AuBiIn [C2/m] by r2SCAN+rVV10 -> absorption cross section per unit volume of a small sphere in water from 400 to 700 nm 13 μm²/μm³, absorption cross section per unit volume of a small sphere in water from 700 to 1350 nm 2.6 μm²/μm³
HfNbNi$_2$Si$_4$ [P4mm] by r2SCAN -> density of states at the Fermi level 0.32 per eV per atom